## AuAg (space group Pmmn), (010) surface, 6.1 Å film
DFT (PBEsol) results
E_vac − EF: 4.74 eV

## Si₃CGe₂ (100) (space group Imm2), 7.2 Å thick film
DFT (PBEsol) results
calculated band gap: 0.00 eV

## InGa2Sb3 (space group I-4m2), (100) surface, 4.4 Å film
PBEsol+D3 results
ionisation energy: 4.61 eV

## Ga₂CS (space group P3m1), silicon on the gallium site (SiGa) (3-fold site), (0001) biaxial strain ε∥ = +2% (ordered-cell indexing), 1 of 18 sublattice sites
B3LYP results
remark: doubtful: the k-mesh, or the interpolation on it, may be too coarse
calculated maximum gap around the Fermi energy: 1.365 eV
calculated E_LUMO − E_HOMO: 0.299 eV
total spin moment per cell: 1 μB
maximum site-projected spin moment: 0.039 μB